Calculations on a neutral missing C atom (site 1 of 4) in NbSi3C4 [#156] (32-atom simulation cell) with DFT-PBE yield an average nearest-neighbor outward relaxation at the defect site of 0.084 angstrom and a displacement d_max of the most displaced host atom of 0.097 angstrom.
With DFT-PBE, we obtain for a neutral missing Zn atom in ZnO (36-atom simulation cell) an average nearest-neighbor outward relaxation at the defect site of 0.213 angstrom and a displacement d_max of the most displaced host atom of 0.231 angstrom.
Calculations on a neutral H vacancy (site 2 of 3) in CsLiH4SO5 [Cm] (24-atom cell) with DFT-PBE yield an average nearest-neighbor outward relaxation at the defect site of 0.355 angstrom and a displacement d_max of the most displaced host atom of 1.157 angstrom.
Calculations on a neutral Mg-on-Mn antisite defect in MgMnO3 [#148] (40-atom simulation cell) with DFT-r2SCAN yield an average nearest-neighbor outward relaxation at the defect site of 0.119 angstrom and a displacement d_max of the most displaced host atom of 0.136 angstrom.
With DFT-PBEsol, we obtain for a neutral Sb-on-In antisite (next to 3 P and 1 Sb) in In2PSb [P3m1] (36-atom cell) an average nearest-neighbor outward relaxation at the defect site of 0.102 angstrom and a displacement d_max of the most displaced host atom of 0.181 angstrom.
Calculations on a neutral missing S atom (site 2 of 3) in TiMoS3Te [#156] (24-atom simulation cell) with PBE+D3(BJ) yield an average nearest-neighbor outward relaxation at the defect site of 0.232 angstrom and a displacement d_max of the most displaced host atom of 0.768 angstrom.
Calculations on a neutral missing Ga atom (site 1 of 3) in GaAlSb2 [#8] (36-atom simulation cell) with DFT (LDA) yield an average nearest-neighbor outward relaxation at the defect site of -0.304 angstrom and a displacement d_max of the most displaced host atom of 0.378 angstrom.
With DFT-r2SCAN, we obtain for a neutral missing Sb atom in YNiSb [#216] (24-atom simulation cell) an average nearest-neighbor outward relaxation at the defect site of 0.161 angstrom and a displacement d_max of the most displaced host atom of 0.161 angstrom.